crystal & space group & method & result \\
\hline
SrCdSn$_2$O$_6$ & R3 & r2SCAN, averaged at 300 K & ⟨m$_h$*⟩ 4.42 m_0 \\
wurtzite magnesium telluride & - & r2SCAN+rVV10, averaged at 300 K & ⟨m$_h$*⟩ 1.48 m_0 \\
Ga$_2$GeTe & I$\bar{4}$2d & r2SCAN+rVV10, averaged at 300 K & ⟨m$_h$*⟩ 0.31 m_0 \\
Sr2PbSe3 & P-3m1 & r2SCAN+rVV10, averaged at 300 K & ⟨m$_h$*⟩ 0.59 m_0 \\
half-Heusler ZrRhBi & - & r2SCAN, averaged at 300 K & ⟨m$_h$*⟩ 0.53 m_0 \\
K$_4$TiO$_4$ & P$\bar{4}$3m & a calculation of effective masses (r2SCAN on HSE06's structure, without spin-orbit coupling) & ⟨m$_h$*⟩ 29.69 m_0; DOS effective mass of electrons m$_{de}$ 0.61 m_0; minimum directional electron effective mass 0.62 m_0; largest principal value of the conduction-band effective mass tensor 0.62 m_0; splitting between the lowest and next conduction bands at the conduction band minimum 1.02 eV; m*$_{DOS}$,h 32.82 m_0 \\
Bi4I3Br & Cmc21 & r2SCAN+rVV10, averaged at 300 K & ⟨m$_h$*⟩ 0.86 m_0 \\
ReAlSi & C2/m & r2SCAN+rVV10, averaged at 300 K & ⟨m$_h$*⟩ 0.31 m_0 \\
CdPO$_3$ & P$\bar{3}$1m & r2SCAN, averaged at 300 K & ⟨m$_h$*⟩ 3.86 m_0 \\
YGeSbO$_6$ & Cm & a calculation of effective masses (r2SCAN on HSE06's structure, without spin-orbit coupling) & ⟨m$_h$*⟩ 3.12 m_0; DOS effective mass of electrons m$_{de}$ 0.42 m_0; minimum directional electron effective mass 0.36 m_0; largest principal value of the conduction-band effective mass tensor 0.51 m_0; splitting between the lowest and next conduction bands at the conduction band minimum 2.37 eV; m*$_{DOS}$,h 6.40 m_0 \\
scheelite-type barium molybdate & I4$_1$/a & r2SCAN, averaged at 300 K & ⟨m$_h$*⟩ 4.48 m_0 \\
Tl$_4$GeO$_4$ & I$\bar{4}$ & r2SCAN, averaged at 300 K & ⟨m$_h$*⟩ 1.69 m_0 \\
α-molybdenum ditelluride & - & r2SCAN+rVV10, averaged at 300 K & ⟨m$_h$*⟩ 1.35 m_0 \\
CsSbCl$_6$ (cesium hexachloroantimonate(V)) & R$\bar{3}$ & r2SCAN+rVV10, averaged at 300 K & ⟨m$_h$*⟩ 6.50 m_0 \\
CaSn(BO3)2 & R-3 & r2SCAN, averaged at 300 K & ⟨m$_h$*⟩ 3.29 m_0 \\
LuOBr & P4/nmm & r2SCAN, averaged at 300 K & ⟨m$_h$*⟩ 1.81 m_0 \\